At the r2SCAN+rVV10 with PBEsol's Born charges and ε∞ level, an anatase TiO₂ supercell of 8 formula units with 2 Al and 2 Ta substituting for Ti (lowest arrangement found, stress-free, space group C222, the ideal anatase cell's axes a ≤ b, single domain at 0 K and fixed strain) (remark: this method missed its lab check) shows a lowest principal static permittivity of 19.3, a middle principal static permittivity of 28.6 and a highest principal static permittivity of 32.5. At the PBEsol ΔSCF on HSE06 geometries level, a Si atom (bonded to 1 H at 1.48 Å and 3 Si at 2.31 to 2.33 Å; bonded to the added H; 5.4 Å into the Si from the interface) at a Si vacancy with added 2 H (charge 0; 4.3 Å into the Si from the interface) in a stack of Si3N4 on Si(001) (remark: atoms' shifts narrowly missed their lab check; one small model of the interface; the frozen core made Si's shifts 12% too large in test molecules) shows a core-level Si 2p binding-energy shift (relative to the same atom without the defect) of -0.15 eV, an initial-state part of the Si 2p shift (relative to the same atom without the defect) of -0.31 eV and a final-state (screening) part of the Si 2p shift (relative to the same atom without the defect) of 0.16 eV. According to rev-vdW-DF2, Ir(C₂H₄) on Al/Ir-terminated IrAl(110) (remark: this method missed its lab check) has a formation energy (against Ir(s), CH4(g) and H2(g)) of 2.29 eV. At the r²SCAN level, the (211) twin boundary in monoclinic HfO2 (remark: not checked against measurements; may depend on the cell's size) shows a grain boundary energy of 1.622 J/m² and an excess volume per area of 0.12 Å. At the RPBE on r2SCAN geometries level, B_Ti substitutional defect in amorphous Ti₄₂C₁₇N₄₁ (mean over sites) (remark: not checked against measurements; a learned potential made the glass) shows a substitution energy (against bulk B and bulk Ti) of 2.35 eV. At the PBEsol level, LaPd₂In (P6₃/mmc, No. 194) (r2SCAN structure) shows a product ρλ of resistivity and mean free path (constant mean free path, along a) of 12.0 ×10⁻¹⁶ Ω m², a product ρλ of resistivity and mean free path (constant mean free path, along c) of 23.4 ×10⁻¹⁶ Ω m² and a product ρλ of resistivity and mean free path (constant mean free path, from the conductivity's mean over directions) of 14.3 ×10⁻¹⁶ Ω m². According to HSE06, free-standing SnO monolayer with Cl at the O site (remark: the same atoms are lower as another defect; a lower bound, as the guest's own compounds aren't counted; not checked against measurements) has a formation energy when neutral (Sn-rich, with Cl from Cl2 gas) of 0.37 eV and a formation energy when neutral (O-rich, with Cl from Cl2 gas) of 2.72 eV. According to r2SCAN with semicore states, an O atom (bonded to 3 In and 1 Zn at 1.99 to 2.23 Å) in In-Ga-Zn oxide (amorphous, 10:1:1 metal atomic ratio) (defect-free, quenched sample 4) (remark: such values missed their lab check; a learned potential made the glass) has a quadrupole coupling C_Q of ¹⁷O of -2.80 MHz. According to r2SCAN-D4/SMD//B3LYP-D4 with no outer waters and a literature proton hydration energy, the aqueous half-reaction [Fe(C2O4)(H2O)4]⁺ + e⁻ ⇌ [Fe(C2O4)(H2O)4] (ligand, in any protonation state: oxalate) (remark: the same calculation in ωB97M-V/SMD missed its lab check; the method's mean absolute error on like measurements is 0.26 V) has a standard reduction potential vs SHE of 0.36 V. At the r2SCAN + T-matrix and Boltzmann transport level, hydrogen in an interstitial position in 3C-silicon carbide (charge +1, no free-carrier scattering, 1e20 defects/cm³) (remark: this method missed its lab check on dopants that give free carriers; the defect's scattering is probably a little low; rough, as an atom is too loosely held to be harmonic; its structure depends on the supercell's size) shows a lattice thermal conductivity at 200 K of 266 W/(m K), a lattice thermal conductivity at 400 K of 172 W/(m K) and a lattice thermal conductivity at 600 K of 124 W/(m K). At the transition-state theory on r2SCAN+rVV10 level, bis(ethylcyclopentadienyl)ruthenium adsorbed on a full inhibitor layer of HCOOH (bound by HCOOH → CHO2* + ½ H2; 7.6 per nm²), less one molecule per cell, on Ru (0001), bare (1.57 nm² cell, gas at 10 Pa) (remark: not checked against measurements; with estimated vibrations) shows a log10 of the equilibrium fractional coverage by the intact molecule, ignoring reactions (250 °C) of -6.6. According to r2SCAN+rVV10, AlMe3 adsorbed on fluorinated rutile SnO2(110), with 4.7 terminal F and 4.7 bridging F per nm² (coverage 0.78 per nm², reacted: its Al on 2 F, rearranged, and in the adsorbate 1 Al-C bond opened and 1 C-C bond formed) (remark: not checked against measurements; electrons probably enter the slab's conduction band, so it's sensitive to the cell and method; depends on the slab's thickness) has a reactive adsorption energy (against half a free Al2Me6 molecule) of -3.08 eV. According to r2SCAN+rVV10, the reaction C2H5* + H2O → C2H6 + OH* at a full inhibitor layer of iodoethane (bound by EtI → C2H5* + I*; 2.7 per nm²) on Cu (111), bare (1.48 nm² cell) has a Bader charge of the reacting C atom at the transition state of -0.35 e, a Bader charge of the reacting O atom at the transition state of -1.20 e and a Bader charge of the reacting H atom at the transition state of 0.52 e. According to r²SCAN, Mg-doped tetragonal (P42/nmc) Hf₀.₅Zr₀.₅O₂ with Mg on 6.25% of cation sites and compensating vacancies on 3.12% of O sites (stress-free, one quasi-random Hf15Zr15Mg2O62 cell) (remark: the same calculation in r2SCAN+rVV10 missed its lab check; the tetragonal cell is distorted, and is tetragonal only on average) has a mean static permittivity (at fixed strain) of 30.8, a lowest principal static permittivity (at fixed strain) of 20.4, a middle principal static permittivity (at fixed strain) of 32.0 and a highest principal static permittivity (at fixed strain) of 40.1. According to LAK, interstitial H in a stack of amorphous HfO2 and amorphous SiO2 between TiN(001) electrodes with 1.7 more O per nm² (1.0 Å from the electrode's outer plane at interface 1 (with the amorphous HfO2), 8.6×10¹³ per cm²) (remark: one site in one model) has a number of Bader electrons that the electrode gains from the defect of 0.36 and a Bader charge of the H atom of 0.41 e. According to r2SCAN-D4/SMD//B3LYP-D4 with no outer waters, the aqueous conversion of [In(C3H4N2)(H2O)5]³⁺ (octahedral, singlet, ligand bound by 1 ring N, protonated at ring N) to [In(C3H4N2)(H2O)7]³⁺ (dodecahedral, singlet, ligand bound by 1 ring N, protonated at ring N) (balanced by liquid water; ligand, in any protonation state: imidazole) (remark: not checked against measurements) has a standard Gibbs energy change at 25 °C of 29.0 kJ/mol. According to ωB97M-V//ωB97X-D3(BJ), the gas-phase dissociative ionization e⁻ + AlCl2(NEtMe) → AlCl2 + NEtMe⁺ (rearranged) + 2 e⁻ (remark: not checked against measurements) has a thermochemical threshold energy at 0 K of 9.21 eV. According to HSE06 on r2SCAN geometries, a Zn atom (bonded to 4 O at 1.94 to 2.08 Å) in a-InGaZnO₄ model prepared by cooling at 3 K/ps (defect-free, quenched sample 7) (remark: such values missed their lab check; a learned potential made the glass) has a quadrupole coupling C_Q of ⁶⁷Zn of 23.2 MHz. According to transition-state theory on ωB97M-V//PBE0-D3(BJ), the gas-phase reaction CoCp(cod) + H2 → CoH(cod) + CpH (cod: 1,5-cyclooctadiene) (remark: not checked against measurements; spin-contaminated; the products need a change of spin; oxidative addition wasn't searched) has a log10 of the rate per molecule in s⁻¹ under 100 Pa of the co-reactant (200 °C) of -21.3, a log10 of the rate per molecule in s⁻¹ under 100 Pa of the co-reactant (300 °C) of -16.8 and a log10 of the rate per molecule in s⁻¹ under 100 Pa of the co-reactant (400 °C) of -13.7. According to r²SCAN, a Zn atom (bonded to 4 O; 3.69 Å from the defect) at interstitial H (charge -1; as a hydroxyl; nearest metals Ga at 2.4 Å, In at 2.7 Å, In at 2.8 Å, Zn at 3.0 Å and In at 3.0 Å) in amorphous In-Ga-Zn oxide (In:Ga:Zn = 1:1:2) (remark: such values missed their lab check; a learned potential made the glass; it may ionize in a larger cell; metals trap two of the electrons, and in HSE06 such forms are almost never as stable as charge +1; includes a lasting rearrangement of the glass) has a quadrupole coupling C_Q of ⁶⁷Zn of 21.8 MHz and a field-gradient asymmetry η of 0.83. At the r²SCAN level, a niobium atom occupying a tungsten lattice site in 2H-tungsten disulfide (2H polytype, at the measured lattice, charge -1) shows a Bader charge of S (mean over 6 atoms 2.4 Å from the defect's centre) of -0.74 e, a Bader charge of W (mean over 6 atoms 3.2 Å from the defect's centre) of 1.33 e and a Bader charge of S (mean over 3 atoms 4.0 Å from the defect's centre) of -0.69 e. At the r²SCAN level, a Ga atom (bonded to 5 O; 2.72 Å from the defect) at an O vacancy (charge 0; the missing O was bonded to 1 Ga and 3 Zn; nearest metals Zn at 1.5 Å, Zn at 1.6 Å, Zn at 1.6 Å, Ga at 2.7 Å and In at 3.5 Å) in In-Ga-Zn oxide (amorphous, 1:2:1 metal atomic ratio) (remark: not checked against measurements; a learned potential made the glass; with the core hole its sign may differ) shows an initial-state Ga 1s binding-energy shift (relative to its element's mean in the defect-free film) of -0.16 eV and an initial-state Ga 1s binding-energy shift (relative to the same atom without the defect) of 0.40 eV. According to r2SCAN+rVV10, one H2O molecule in Si₄₄O₆₆ model of amorphous SiOₓ with x = 1.5 (at one cell's bottleneck, in a ring of 6 Si and 6 O atoms, centred 2.13 Å from the nearest atom of the undisturbed glass, closest contact H to O 1.79 Å) (remark: not checked against measurements; the glass is a bond-switching model) has a barrier to permeation (highest point of the easiest path through the glass, relative to the free gas) of 0.65 eV, a barrier to diffusion (highest point of the easiest path through the glass, relative to the lowest site) of 1.32 eV and a zero-point correction to the barrier to permeation of 0.12 eV. At the rev-vdW-DF2 level, an ordered monolayer of the sulfonic acid C10H5F17O3S (R-SO3H → RSO3* + H*, R = 1H,1H,2H,2H-perfluorodecyl, H* on a surface anion) on bare α-Al2O3(0001) (2.04 molecules per nm², 2 per cell) (remark: this kind of calculation missed its lab check; such changes were mostly too negative; a surface atom has sunk, which raises the work function, and another form may be as low) shows a change in work function on coating (the step in the vacuum level, with no band bending) of 0.74 eV. According to RPBE//r2SCAN+rVV10, the reaction Zr* + 4 F* + 2 HCOOH(g) → Zr vacancy + ZrF2(HCOO)2(g) + 2 HF(g) at a top Zr atom (originally bonded to already come out onto the surface, 6.4 Å from its site, and has 6 F) on fluorinated monoclinic ZrO2(-111), with 18.0 F per nm² (in a rebuilt form of the surface, 1.33 nm² cell) (remark: r2SCAN+rVV10 missed its lab check on which materials etch; the surface has many rebuilt forms, and lower ones may exist; the surface is metastable, as it has a lower form) has an overall reaction energy per atom removed of 1.78 eV. At the r2SCAN+rVV10 level, a 6-atom Ta cluster on Ti(0001) (unreacted with the surface) (remark: this method missed its lab check; the slab's magnetism may be an artefact) shows an energy of the heaped or upright form less the flat-lying form of -0.59 eV. According to r2SCAN+rVV10, t-phase (P42/nmc) Hf₀.₅Zr₀.₅O₂ with an uncompensated O-vacancy concentration of 3.12% of O sites (clamped to the polar phase's (111) plane at 0% biaxial strain, in its own lowest orientation, one quasi-random Hf16Zr16O62 cell) (remark: this method missed its lab check) has a mean static permittivity (at fixed strain) of 60.2, a static permittivity normal to the film (at fixed strain, with its fourfold axis at about 55° to the film's normal) of 66.8, a lowest principal static permittivity (at fixed strain) of 18.0, a middle principal static permittivity (at fixed strain) of 69.1 and a highest principal static permittivity (at fixed strain) of 93.5. According to r2SCAN+rVV10, a surface Rh atom (bonded to 9 Rh, and to N of the adsorbate; 0.2 Å above the adsorbate-free surface's top heavy atom) beside reacted N2O (split into N2 (on Rh) and O (on Rh)) on bare (111)-oriented rhodium surface (coverage 1.01 per nm²) (remark: other products may be lower) has a shortest bond length Rh-Rh of 2.66 Å, a longest bond length Rh-Rh of 2.81 Å and a bond length Rh-N (to the adsorbate) of 1.92 Å. According to a collision-limit estimate on r2SCAN-D4//PBE0-D3(BJ), the gas-phase reaction TaCl4(OH) → TaCl4 + OH (remark: not checked against measurements) has a log10 of an upper bound on the high-pressure rate constant in s⁻¹ (200 °C) of -28.7, a log10 of an upper bound on the high-pressure rate constant in s⁻¹ (300 °C) of -20.6 and a log10 of an upper bound on the high-pressure rate constant in s⁻¹ (400 °C) of -15.0. At the ωB97M-V//ωB97X-D3(BJ) level, the gas-phase dissociation AuCl(CNMe)⁺ → AuCl + CNMe⁺ (CNMe: methyl isocyanide) (remark: not checked against measurements) shows a dissociation energy at 0 K of 4.85 eV. At the LAK + Boltzmann transport with a constant relaxation time level, tin monophosphide (SnP) (I4mm, No. 107) (r2SCAN structure) (remark: the same calculation in r2SCAN missed its lab check on Hall coefficients for a constant mean free path; so anisotropic that a polycrystal's value can lie far from the mean) shows an ordinary weak-field Hall coefficient at 295 K (negative if electron-like) (field along a) of -3.21 ×10⁻¹⁰ m³/C, an ordinary weak-field Hall coefficient at 295 K (negative if electron-like) (field along c) of -2.33 ×10⁻¹⁰ m³/C and an ordinary weak-field Hall coefficient at 295 K (negative if electron-like) (averaged over directions) of -2.91 ×10⁻¹⁰ m³/C. At the rev-vdW-DF2//r2SCAN+rVV10 level, MoOCl4 adsorbed on a full inhibitor layer of acetic acid (bound by AcOH → C2H3O* + O* + ½ H2; 3.9 per nm²), less one molecule per cell, on Mo (110), bare (1.54 nm² cell) (remark: not checked against measurements) shows a molecular adsorption energy (negative if bound) of -3.05 eV.